First-principles data

With r²SCAN+D3(BJ), we obtain for ordered ZrS0.2Se1.8 in P3m1 a formation energy of -1.6 eV per atom.